DFT results

compound  symmetry  method  result
KBiVBr6  P-31c, #163  r2SCAN+U+rVV10  computed least direct gap 2.48 eV; computed band gap with spin-orbit coupling 1.52 eV
Rb2CrBr2Cl2  Cmce  HSE06  computed least direct gap 2.86 eV
TlScF4  C2/c, #15  HSE06  computed least direct gap 5.64 eV; computed band gap with spin-orbit coupling 5.28 eV; computed least direct gap with spin-orbit coupling 5.48 eV
AgCl2F2  P4/mbm, #127  r2SCAN+rVV10  computed least direct gap 0.78 eV
KEu(SeO4)2  P-1, #2  HSE06  computed least direct gap 3.14 eV
Ca2BiNiO6  P21/m  HSE06  computed least direct gap 0.69 eV
Li2CrO3  C2/c, #15  HSE06  computed least direct gap 3.58 eV
Rb4NaPu3O12  Im-3m, #229  HSE06  computed least direct gap 2.49 eV
Rb2Sr2IrO6  C2/m, #12  HSE06  computed least direct gap 2.38 eV
Si5H8Cl4  I-4, #82  HSE06  computed least direct gap 4.68 eV; computed band gap with spin-orbit coupling 4.68 eV
YBiOS2  P4/nmm  HSE06  computed least direct gap 1.10 eV; computed band gap with spin-orbit coupling 0.49 eV; computed least direct gap with spin-orbit coupling 0.49 eV
Pb2CuNpS5  Cmc21, #36  HSE06  computed least direct gap 0.86 eV
C16H9ClO4  P-1, #2  HSE06  computed least direct gap 3.70 eV; computed band gap with spin-orbit coupling 3.70 eV
K2Ce2US6  C2/m  HSE06  computed least direct gap 2.85 eV
Na3Sr2EuBiSb2  Amm2, #38  HSE06  computed least direct gap 1.15 eV
Sr4PbSe5  I4/m, #87  r2SCAN+rVV10  computed least direct gap 2.51 eV; computed band gap with spin-orbit coupling 2.02 eV